{"compound": "ZnGeO3", "space_group": "Pnma", "system": "B substituting for Ge, 12.5% B", "method": "vdW-DF-cx", "theoretical largest energy gap near the Fermi level [eV]": 0.958, "theoretical energy of the lowest unoccupied state relative to the highest occupied state [eV]": 0.958}